clean GaAs(001)-c(4×4)β, strained by +3.0% in its plane, neutral Zn atom on Ga's site, 1.35 nm² cell
functional: r2SCAN+rVV10
remark: a carrier lies partly on the slab's underside
mean length of the Zn atom's bonds to the host (in the third atomic layer): 2.50 Å
mean length of the Zn atom's bonds to the host (in the fifth atomic layer): 2.47 Å
mean length of the Zn atom's bonds to the host (in the seventh atomic layer): 2.46 Å
mean length of the Zn atom's bonds to the host (in the ninth atomic layer): 2.45 Å